DFT results

B2CTe, ultrathin sheet by PBEsol (remark: doubtful) => vacuum work function 2.9 eV